Computed values

We ran DFT-HSE06 on C28H18Br4CuF2N2O2 (C2) and found that its calculated bandgap is 2.96 eV. We ran DFT-HSE06 on EuNbO6Ra2 (Fm-3m) and found that its calculated bandgap is 3.60 eV. When GaV2Zn2 (Cmcm) is calculated with DFT-r2SCAN, the calculated bandgap is 0.00 eV. When Bi4La3Y (Cmmm) is calculated with DFT-HSE06, the calculated bandgap is 0.00 eV. We ran DFT-HSE06 on AsGaO4 (C222_1) and found that its calculated bandgap is 5.44 eV. We ran DFT-HSE06 on Rh2Cm2O7 (Fd-3m) and found that its calculated bandgap is 0.00 eV. When H2Mg3NaO12P3 (C2/c) is calculated with DFT-HSE06, the calculated bandgap is 7.43 eV. We ran DFT-HSE06 on Bi2SnSr2 (P4/mbm) and found that its calculated bandgap is 0.00 eV. When Br6NaPuTl (P-31c) is calculated with DFT-HSE06, the calculated bandgap is 1.29 eV. We ran DFT-HSE06 on Cl6InMgPu (P-31c) and found that its calculated bandgap is 3.14 eV. When CuF6Li2Mg (P1) is calculated with DFT-HSE06, the calculated bandgap is 4.86 eV. When C6H5N3O3 (P2_1/c) is calculated with DFT-HSE06, the calculated bandgap is 3.81 eV.